crystal	symmetry	system	functional	result
ZrZnAl2	P4/mmm	compare: mixture	BEEF-vdW against the same mixture	ΔE vs. competing-phase mixture (BEEF-vdW) -8 meV per atom
GdCrRuB6	Imm2	-	r2SCAN meta-GGA	magnetic moment per atom 0.62 μB/atom
CsNbCl6	F-43m	-	r2SCAN meta-GGA	crystallographic density Dx 2.62 g/cm^3; energy above the lowest-energy combination of other phases 13 meV per atom; E_coh 3.64 eV atom⁻¹
EuTc5H4	Cmmm	-	r2SCAN meta-GGA	ΔHf 0.05 eV atom⁻¹